{"compound": "Ga3PSb2", "space_group": "P3m1", "system": "Ge substituting for Ga (next to 1 P and 3 Sb), 16.7% Ge", "method": "WC", "density of states within about 0.4 eV of the Fermi energy [states/eV per atom]": 0.236}
{"compound": "PdNiCo6", "space_group": "Pmm2", "method": "AM05", "net magnetic moment μ [μB per atom]": 1.3}
{"compound": "Ta2Ba2O7", "space_group": "Cmcm", "system": "Cs substituting for Ba (12-fold site), 1 in 8", "method": "DFT (PBEsol)", "substitution energy E_sub [eV]": 5.5}
{"compound": "Sn2CdPbTe4", "space_group": "P2/m", "system": "neutral Sn vacancy (site 1 of 2), 32-atom cell, from the pure elements", "method": "SOGGA", "remark": "doubtful: it includes the strain energy of another functional's geometry", "formation energy [eV]": 1.2}
{"compound": "Al2ZnAu4La", "space_group": "R-3m", "system": "Cu substituting for Zn, 1 in 4", "method": "DFT (PBEsol)", "density of states within about 0.4 eV of the Fermi energy [states/eV per atom]": 0.390}
{"compound": "Ga6Sr", "space_group": "P4/nbm", "system": "(1 0 1) slab, 11.9 Å film", "method": "r2SCAN meta-GGA", "remark": "doubtful: the cells may differ in a second way, such as a distortion that only some of them made, so their differences needn't come from the stated change", "specific surface energy [J/m^2]": 0.8}
{"compound": "In3Se3S", "space_group": "R-3m", "method": "DFT (PBEsol)", "E_f [eV per atom]": -0.5}
{"compound": "W9VNbTa", "space_group": "Imm2", "method": "PET-MAD-S 1.6 (machine-learned potential)", "polycrystalline shear wave velocity [km s⁻¹]": 2.480, "Debye temperature from elastic wave velocities [K]": 326.4}
{"compound": "molybdenum monoboride", "space_group": "C2/c", "system": "Mg substituting for Mo, 1 in 14", "method": "optB86b-vdW", "density of states within about 0.4 eV of the Fermi energy [states/eV per atom]": 0.421}
{"compound": "SnPSe3", "space_group": "P2_1/c", "system": "Te substituting for Se (site 2 of 3), 1 in 24", "method": "r2SCAN meta-GGA", "substitution energy E_sub [eV]": 0.4}
{"compound": "Eu2SO6", "space_group": "C2/c", "system": "neutral H interstitial defect, 36-atom cell", "method": "DFT (PBEsol)", "displacement d_max of the most displaced host atom [Å]": 0.221}
{"compound": "CaIrO3-type magnesium metasilicate", "system": "Be substituting for Mg, 1 in 6", "experimental value": "undoped MgSiO3 (enstatite, Pbca): band gap = 8.8 eV (300 K, normal-incidence specular reflectance)", "method": "DD-RSH-CAM", "calculated widest band gap in the vicinity of the Fermi level [eV]": 8.665, "calculated HOMO-LUMO gap [eV]": 8.665}
{"compound": "Ge3Ga2Si31", "space_group": "Cm", "system": "close pair", "method": "DFT (PBEsol)", "remark": "doubtful", "pairwise interaction energy ΔE_int (positive = repulsive) [eV]": 0.074}
{"compound": "Pt7CaSb2P2", "space_group": "I4/mmm", "method": "HSE06 hybrid DFT", "remark": "doubtful: the average over energy may be far from the value at the Fermi level itself, and can even change the other way", "density of states within about 0.4 eV of the Fermi energy [states/eV per atom]": 0.301}
{"compound": "zincblende mercury selenide", "space_group": "F-43m", "system": "Cu substituting for Hg, 1 in 16", "method": "DFT (PBEsol)", "substitution energy E_sub [eV]": 0.3}
{"compound": "Zn2Rh2Ba", "space_group": "I4/mmm", "system": "(1 0 0) slab, 11.2 Å film", "method": "r2SCAN meta-GGA", "mean nearest-neighbour distance [Å]": 2.604, "separation of the film's two opposite outermost atomic planes [Å]": 9.195, "minimum distance between any two atoms [Å]": 2.410}
{"compound": "La2MgCa", "space_group": "P4mm", "system": "(1 1 0) slab, 10.4 Å film", "method": "DFT (PBEsol)", "specific surface energy [J/m^2]": 0.7}
{"compound": "Nb2Sn3S7Se3", "space_group": "Cm", "system": "sheet, 1 layer", "method": "rVV10", "IP [eV]": 5.9}
{"compound": "LaAg4Al2", "system": "(100) film, about 10 Å thick (on the ordered crystal's own axes)", "method": "DFT (PBEsol)", "lattice constant a [Å]": 5.416, "b-axis lattice constant [Å]": 6.963, "mean nearest-neighbour distance [Å]": 2.755, "thickness excluding van der Waals radii [Å]": 9.565}
{"compound": "Co2SrN2", "space_group": "I4/mcm", "system": "neutral B interstitial defect, 30-atom cell, from the pure elements", "method": "HSE06 hybrid DFT", "remark": "doubtful: it includes the strain energy of another functional's geometry", "formation energy [eV]": 0.9}
{"compound": "In8Te4Se3S", "space_group": "P3m1", "system": "neutral interstitial S, 48-atom cell, from the pure elements", "method": "r²SCAN+D3(BJ)", "remark": "doubtful: it includes the strain energy of another functional's geometry", "formation energy [eV]": -0.3}
{"compound": "HfScTe4", "space_group": "P2/m", "system": "isolated sheet, 3 layers", "method": "r²SCAN+D3(BJ)", "cleavage energy [J/m^2]": 0.4}
{"compound": "SnWS4", "space_group": "P-3m1", "system": "neutral Sn vacancy, 48-atom cell, from the pure elements", "method": "HSE06+D3(BJ)", "remark": "doubtful: it includes the strain energy of another functional's geometry", "formation energy [eV]": 5.0}
{"compound": "VNbTa6C4", "space_group": "P3m1", "system": "Cr substituting for vanadium, 1 in 4", "method": "DFT (PBEsol)", "lattice constant a [Å]": 3.077, "lattice parameter c [Å]": 19.41, "⟨dNN⟩ (dopant site, 3-fold coordination) [Å]": 2.029, "change in cell volume per atom [%]": -0.217}